We ran HSEsol on Ag4Zn7Al4GeTe16 [P-4] and found that its E_f is -0.46 eV/atom. We ran DFT-HSE06 on Mg6GeO8 [#63] and found that its E_f is -2.59 eV/atom. When kesterite Ag2ZnSiSe4 is calculated with DFT-r2SCAN, the E_f is -0.47 eV/atom. We ran r2SCAN+rVV10 on Mg2SnGeN4 [#31] and found that its E_f is -0.66 eV/atom. When K3DySc2O6 [P63/mcm] is calculated with DFT-HSE06, the E_f is -2.84 eV/atom. We ran r2SCAN+U+rVV10 on La2CuO2(O2)2 [P-1] and found that its E_f is -2.24 eV/atom. We ran DFT-r2SCAN on B2 NiAl and found that its E_f is -0.68 eV/atom. In the lab, it shows a formation enthalpy of -28.3 kcal/mol (CsCl type, 298 K). We ran HSEsol on Mg8Cd7Zn16SnTe32 [#111] and found that its E_f is -0.64 eV/atom. When Y3IrO6 [#148] is calculated with r2SCAN+rVV10, the E_f is -3.10 eV/atom. We ran DFT-r2SCAN on LiYF4 [#88] and found that its E_f is -4.06 eV/atom. When CsCl-type RuSi [#221] is calculated with r2SCAN+rVV10, the E_f is -0.67 eV/atom. Experiment gives RuSi (phase not stated) a formation enthalpy of -67 kJ/mol (298 K). We ran DFT-r2SCAN on Dy2Ru2Sn [Immm] and found that its E_f is -0.53 eV/atom. When orthorhombic SnF2 is calculated with DFT-r2SCAN, the E_f is -2.40 eV/atom. When SnF2 (C2/c) is measured, the formation enthalpy is -648.5 kJ/mol, or -2.24 eV/atom (298.15 K). We ran DFT-r2SCAN on PdCu47Ge6 [#1] and found that its E_f is 0.01 eV/atom. We ran DFT-r2SCAN on NpNbC2 [#166] and found that its E_f is -0.54 eV/atom. We ran DFT-r2SCAN on Cu4CdFeIn2Te8 [#81] and found that its E_f is -0.27 eV/atom. When Pd3Se2 [#155] is calculated with r2SCAN+rVV10, the E_f is -0.30 eV/atom. We ran DFT-PBEsol on Ti2W2AlC3 [#194] and found that its E_f is -0.57 eV/atom. We ran DFT-r2SCAN on Be2Si2C3 [P-4m2] and found that its E_f is -0.26 eV/atom. We ran r2SCAN+U on KMnP3O9 [P-6c2] and found that its E_f is -2.48 eV/atom. We ran DFT-r2SCAN on Ti2CoAl3 [#123] and found that its E_f is -0.47 eV/atom. When Ba2Nb7H2O8 [#139] is calculated with DFT-r2SCAN, the E_f is -2.06 eV/atom. We ran DFT-PBEsol on LaCoSi [#129] and found that its E_f is -0.72 eV/atom. We ran DFT-r2SCAN on TiNb10VB24 [#164] and found that its E_f is -0.78 eV/atom.